Computed values

Task: estimate the r²SCAN+rVV10 result for an N atom (bonded to 2 C and Zr, and to Hf of the surface; N-C 1.46 to 1.47 Å, N-Zr 2.30 Å, N-surface Hf 2.30 Å) of intact adsorbed ZrCp(NMe2)3 on clean m-HfO2(-111) (surface coverage 0.76 nm⁻²).
Answer: height above the adsorbate-free surface's top heavy atom 1.4 Å

Task: estimate the r²SCAN+rVV10 result for an O atom (in ClMoO2; bonded to Mo, and to Zr of the surface; O-Mo 1.78 Å, O-surface Zr 2.14 Å) of reacted MoO2Cl2 (split into ClMoO2 (on O and Zr) and Cl (on Zr)) on clean m-ZrO2(001) (surface coverage 0.93 nm⁻²) (remark: the surface is metastable, as it has a lower form; other products may be lower).
Answer: height above the adsorbate-free surface's top heavy atom 0.3 Å

Task: estimate the r²SCAN+rVV10 result for a C atom (in C11H10Co2O5; bonded to O and Co; C-O 1.14 Å, C-Co 1.72 Å) of the adsorbed product of the step CCTBA → CO* + C11H10Co2O5* (CCTBA dissociates at its Co-C bond) on pristine platinum (111) substrate (surface coverage 0.94 nm⁻²) (remark: the program warned about the relaxation's electronic state; the product may have lower forms).
Answer: height above the adsorbate-free surface's top heavy atom 3.7 Å